{"compound": "NbW₃S₇Se", "space_group": "No. 156", "method": "DFT-LDA", "remark": "doubtful: it includes the strain energy of another functional's geometry", "formation enthalpy [eV per atom]": -1.2}
{"compound": "Mn₃CaSi₄O₁₂", "space_group": "No. 204", "method": "PBE+U", "formation enthalpy [eV per atom]": -2.7}
{"compound": "AgLi", "space_group": "No. 156", "system": "uniaxial ε_[112̄0] = +3%, ε_⊥ = 0", "method": "GGA-PBE", "mean nearest-neighbour (NN) spacing [Å]": 2.775, "d_min(Ag–first shell) [Å]": 2.773, "distance from silver to the furthest atom in its first coordination sphere [Å]": 3.022}
{"compound": "ordered Cd₀.₅Zn₀.₅S", "space_group": "No. 115", "method": "GGA-PBEsol", "remark": "without LO-TO splitting", "highest phonon wavenumber at q = 0 (without LO–TO splitting) [1/cm]": 307}
{"compound": "HfPtS4", "space_group": "P2/m", "method": "LDA (VWN)", "electron effective mass m* [m_0]": 0.43}
{"compound": "VNb", "space_group": "No. 65", "system": "biaxially strained by -2.4% in the (010) plane", "method": "GGA-PBE", "distance from niobium to the furthest atom in its first coordination sphere [Å]": 3.167, "ε_zz (z normal to the (010) plane) [%]": 2.798}
{"compound": "ordered Ge₁.₅Si₁.₅N₄", "space_group": "No. 5", "system": "[100] axis strained uniaxially by -0.5%", "method": "PBEsol+D3(BJ)", "remark": "doubtful", "direction-averaged hole mass m_h (harmonic mean) [m_0]": 1.380}
{"compound": "O3-NaCoO2", "space_group": "R-3m", "system": "+2% uniaxial strain along [1-100]", "method": "GGA-PBEsol", "electron effective mass m* [m_0]": 1.09}
{"compound": "AlScYN₃", "space_group": "No. 8", "method": "GGA-PBEsol", "formation enthalpy [eV per atom]": -1.6}
{"compound": "CoAl2O4", "space_group": "Fd-3m", "system": "-3.6% uniaxial strain along [110], other dimensions held", "method": "rigid-ion Morse (force field)", "E_strain [meV atom⁻¹]": 14.03, "uniaxial normal stress (compression negative) [GPa]": -13.76}
{"compound": "Hf₂Ti₄CN", "space_group": "No. 164", "method": "GGA-PBE", "volume per atom [Å^3/atom]": 15}
{"compound": "LiAsF₆", "space_group": "No. 148", "system": "biaxially strained by -0.8% in the (0001) plane", "method": "r²SCAN", "remark": "doubtful: two programs disagree under PBEsol", "volume per atom [Å^3/atom]": 11}
{"compound": "Ti₃SrPb₂O₉", "space_group": "No. 38", "system": "at the lattice parameters of Ba₂SrTi₃O₉", "method": "mBJ", "calculated bandgap [eV]": 2.7}
{"compound": "ordered Mg₀.₂₅Zn₀.₇₅O", "space_group": "No. 221", "method": "GGA-PBE", "formation enthalpy [eV per atom]": -1.7}
{"compound": "NbSSe", "space_group": "P-3m1", "system": "P-3m1 order with 10% unlike pairs", "method": "PBE+D3(BJ)", "D_calc [g/cm3]": 5.683, "mean nearest-neighbour (NN) spacing [Å]": 2.503}
{"compound": "zinc blende Si₀.₅Ge₀.₅", "system": "[111] axis strained uniaxially by +1%", "method": "GGA-PBEsol", "calculated minimum direct energy gap [eV]": 1.457}